First-principles data

r2SCAN predicts that TiHS [P-6m2, no. 187] has an α²F-weighted log-average phonon energy from r2SCAN of 26.6 meV, an intrinsic London penetration depth calculated with r²SCAN of 50 nm, a r2SCAN superconducting coherence length in the clean limit of 29 nm, a relative spread of the superconducting gap Δ_k across the Fermi surface in r2SCAN of 66 % and a λ_ep⟨(ħω)²⟩ with the r²SCAN functional of 1520 meV².